Computed values

A neutral Nb-on-Au antisite defect in Nb2Ru2Au (P4/mbm) (30-atom simulation cell, with respect to the elemental phases) was studied in DFT-r2SCAN, where its ΔE_f equals 0.54 eV.
Within DFT-PBEsol, a neutral missing Pd atom (site 1 of 3) in Ca2Pd3AuSi4 (P-4m2) (40-atom simulation cell, with respect to the elemental phases) is found to have a ΔE_f of 2.20 eV.
Within DFT-PBEsol, a neutral missing B atom in MgNi3B (Pm-3m) (35-atom simulation cell, with respect to the elemental phases) is found to have a ΔE_f of -0.07 eV.
Within DFT-r2SCAN, a neutral Te-on-Se antisite defect in Rb3NbSe3Te (R3m) (32-atom simulation cell, with respect to the elemental phases) is found to have a ΔE_f of 0.68 eV.
Within rev-vdW-DF2, a neutral missing Ti atom (site 1 of 2) in Ti4AlC2S (P-6m2) (32-atom simulation cell, with respect to the elemental phases) (remark: doubtful: it includes the strain energy of another functional's geometry) is found to have a ΔE_f of 4.94 eV.
A neutral missing Pd atom in Pt2PdZn4 (I4/mmm) (28-atom simulation cell, with respect to the elemental phases) was studied in vdW-DF-cx (remark: doubtful: it includes the strain energy of another functional's geometry), where its ΔE_f equals 1.19 eV.
Within r2SCAN+SOC, a neutral missing In atom in HfTiInAl (P4mm) (32-atom simulation cell, with respect to the elemental phases) (remark: doubtful: it includes the strain energy of another functional's geometry) is found to have a ΔE_f of 2.28 eV.
Within DFT-r2SCAN, a neutral O interstitial in LiYS2 (I41/amd) (32-atom simulation cell, with respect to the elemental phases) is found to have a ΔE_f of -0.97 eV.
A neutral missing Pt atom in Zr2TiPtSi4 (Pm) (32-atom simulation cell, with respect to the elemental phases) was studied in DFT-r2SCAN, where its ΔE_f equals 1.94 eV.
A neutral Ti-on-Pd antisite (site 3 of 3) in Ti2Pd3Te8Se2 (P3m1) (45-atom cell, from the pure elements) was studied in HSE06+D3(BJ) (remark: doubtful: it includes the strain energy of another functional's geometry), where its ΔE_f equals -1.16 eV.
A neutral missing Au atom (2-fold site) in ScAuOSe (P21) (32-atom simulation cell, with respect to the elemental phases) was studied in r2SCAN+D3(BJ)-ATM (remark: doubtful: it includes the strain energy of another functional's geometry), where its ΔE_f equals 0.85 eV.
A neutral missing Hf atom in Ba3YHf2O9 (P-3m1) (30-atom simulation cell, with respect to the elemental phases) was studied in DFT-HSE06 (remark: doubtful: it includes the strain energy of another functional's geometry), where its ΔE_f equals 21.72 eV.
Within r2SCAN-L, the neutral Te self-interstitial in SnGe5Te6 (Cm) (36-atom simulation cell, with respect to the elemental phases) (remark: doubtful: it includes the strain energy of another functional's geometry) is found to have a ΔE_f of 2.52 eV.
A neutral Se vacancy (site 2 of 2) in InAlSe2 (R3m) (28-atom cell, from the pure elements) was studied in DFT-PBEsol, where its ΔE_f equals 2.22 eV.
A neutral As vacancy (site 1 of 4) in Al3As2Sb (Pm) (48-atom cell, from the pure elements) was studied in DFT-HSE06 (remark: doubtful: it includes the strain energy of another functional's geometry), where its ΔE_f equals 4.19 eV.
A neutral missing O atom (site 1 of 3) in RhPO5 (C2/c) (28-atom simulation cell, with respect to the elemental phases) was studied in MACE-MPA-0 (machine-learned potential), where its ΔE_f equals 0.86 eV.